DFT results

| crystal | system | functional | remark | result |
|---|---|---|---|---|
| bilayer heterojunction with a WS₂ top layer and a polar CuBiP₂S₆ bottom layer | WS₂ (2×2) on the copper side of the polar monolayer (1×1), the latter strained to match and polarized toward the interface | rev-vdW-DF2 | not checked against measurements | valence band maximum of WS₂ relative to the vacuum level below the polar layer -6.129 eV; CBM of WS₂ relative to the CBM of the polar layer 0.145 eV; conduction-band minimum (CBM) energy of WS₂, with the vacuum level below the polar layer set to zero -4.273 eV |
| reaction Ru(EtCp)(dmpd)* + O* → Ru(cyclo[C(CHCH3)CHCHCHCH])(dmpd)* + OH* on Ru(0001) precovered with 5.0 O per nm² | 1.59 nm² cell, dmpd: 2,4-dimethylpentadienyl | harmonic transition-state theory on optB88-vdW//rev-vdW-DF2 | the same calculation in rev-vdW-DF2 missed its lab check on clean surfaces' barriers; no saddle, and the path may rise further; may be too fast, as any rise to the separated fragments isn't counted | lg(k_f/s⁻¹) at 200 °C, site-normalised, unit coverages -2.0; lg(k_f/s⁻¹) at 300 °C, site-normalised, unit coverages 0.5; lg(k_f/s⁻¹) at 400 °C, site-normalised, unit coverages 2.2 |
| monoclinic hafnium oxide | Ru in an interstitial position, defect charge of 0 | r²SCAN | such values missed their lab check, which had only other elements; the frozen core may make Hf's shifts 10 to 20% too large | initial-state ΔE_B(Hf 4f), defective minus perfect crystal, for a single atom 2.5 Å from the defect centre (lower signed value of 2 site types there) -0.28 eV; Hf 4f BE shift vs. defect-free bulk in the initial-state approximation (single atom 2.5 Å from the defect centre, higher-valued of 2 environments at this distance) -0.17 eV; Hf 4f XPS binding energy shift from the pristine host (initial-state approximation, one atom 2.8 Å away from the defect center) 0.06 eV; Hf 4f XPS binding energy shift from the pristine host (initial-state approximation, one atom 2.9 Å away from the defect center) 0.15 eV; Hf 4f XPS binding energy shift from the pristine host (initial-state approximation, one atom 3.1 Å away from the defect center) 0.03 eV; Hf 4f XPS binding energy shift from the pristine host (initial-state approximation, one atom 3.4 Å away from the defect center) 0.09 eV |
| the reaction CH3CH2CH2CH* → CH3CH2CH2C* + H* on Ir(211) | - | rev-vdW-DF2 | - | d(C–H) at the transition state for the bond being cleaved 1.41 Å; TS imaginary mode frequency with a frozen slab (absolute value) 592 1/cm; q_ads(TS), net Bader charge -0.13 e; ΔZPE‡ (forward) -0.12 eV |